Computed values

r2SCAN gives wurtzite cadmium sulfide (#186) a r2SCAN Boltzmann-transport lattice thermal conductivity κl along the best-conducting direction at 300 K of 14.08 W m⁻¹ K⁻¹ and a lattice thermal conductivity enhancement on isotopic purification at 300 K (r2SCAN) of 4.37 %. r2SCAN gives the (111) surface of TiMoB (Cmcm) a work function φ of 4.50 eV.